Computed values

Formula	Space group	Method	Remark	Energy of mixing ΔE_mix (reference states: SrAgTeBr and SrAgSBr, both in space group P4/nmm) [meV atom⁻¹]
Ag2Sr2TeSBr2	Imma	LDA	doubtful: it includes the strain energy of another functional's geometry	-2.454